Calculated properties

According to HSE, the point defect In_{Al} in YSc₂Al (P4mm) (site fraction 1/8) has a substitution energy of -0.10 eV.

According to DD-r²SCANH, SrYF₅ (C2/c) has a theoretical widest gap near the Fermi level of 12.59 eV and a theoretical gap between filled and empty levels of 12.59 eV.

According to r²SCAN+rVV10, the point defect Sc_{Ge}× in Sc₃FeIn₃Ge₂ (P31m) (27-atom host supercell) has a density of states within about 0.4 eV of the Fermi level of 0.596 states/eV per atom.

At the PET-MAD-S 1.6 (machine-learned potential) level, a (010)-oriented Cd₂HgS₂Te surface (Imm2) (thickness t = 12.9 Å) shows a surface energy of 0.44 J/m2.

According to r²SCAN+D3(BJ)-ATM, Zr₄I₄Br₃Cl (P1) has a volume of 29.8 Å³/atom.

According to r²SCAN, a neutral Nb vacancy (site 2 of 7) in Ta3Nb13 (Amm2) (32-atom cell, Ta-rich) has a formation energy of 2.81 eV.

At the GGA-PBEsol level, a (100)-oriented Ba₂UCuO₆ surface (I4/m) (thickness t = 5.7 Å) shows a surface energy of 0.87 J/m2.

According to r²SCAN+D3(BJ), Be2Cl3I (Cm) has a lattice constant a of 11.77 Å, a lattice constant b of 5.371 Å and a lattice constant c of 5.504 Å.

According to GGA-PBEsol, a (112̄0)-oriented beta-Nb₂C surface (P3̄1m) (thickness t = 5.4 Å) has a density of states within about 0.2 eV of the Fermi level of 1.076 states/eV per atom.

According to PBEsol+U, Ba₃NiO₄ (R3̄c) has a largest spin moment on one atom of 1.537 μB.

According to AM05, the point defect V_{Nb}× (site 2 of 6) in Nb₃S₅ (P1) (32-atom host supercell) has a theoretical gap between filled and empty levels of 0.000 eV.

At the rVV10 level, a sheet of NiRe₂O₈ (P3̄m1) (N = 2 layers) shows a magnetic moment of 0.18 μB/atom.